First-principles data

P on Si's site with added H near the interface of HfO2/SiO2 on Si(001) (7.2 Å below the upper SiO₂/Si(001) interface (interface 1), in the Si) was studied in HSE (remark: one site in one model; this method missed its lab check), where its isotropic P-31 hyperfine coupling of the atom with the most spin (charge state +1) equals 430.7 MHz.